formula	system	functional	remark	average energy of the next-to-lowest minority-spin V d band within the conduction band, from the valence band edge [eV]	second-lowest minority-spin V d conduction-band level, bottom above the VBM [eV]	E_top − E_VBM of the second-lowest minority-spin V d-derived level in the conduction band [eV]	occupation of the second-lowest V-d state within the conduction band (minority-spin channel) [%]	V site share of the second-lowest spin-minority V d resonance in the conduction band [%]
SiGe:V (F-43m, N_V = 7.3×10²⁰ cm⁻³, 3.12% of Ge sites)	neutral dopants arranged periodically in an ordered alloy, fixed undoped r2SCAN cell, without spin-orbit interaction	LAK on r2SCAN geometries	not checked against measurements	3.35	3.23	3.46	0.0	33
monoclinic β-Ga₂O₃ (C2/m) with 8.33% of the Ga atoms replaced by V (3.2×10²¹ cm⁻³)	neutral dopant in a periodic supercell, site coordinated by 6 O, undoped r2SCAN lattice parameters, without SOC	HSE06 on r2SCAN geometries	not checked against measurements	7.30	6.76	8.09	0.0	65